Zr₂Co₂GeSb [I4̄2d] | SOGGA11 (remark: doubtful: it includes the strain energy of another functional's geometry) | formation energy from the elements -0.80 eV atom⁻¹
TiNi₂Pt [P4/mmm] | r2SCAN meta-GGA (remark: doubtful: it includes the strain energy of another functional's geometry) | formation energy from the elements -0.65 eV atom⁻¹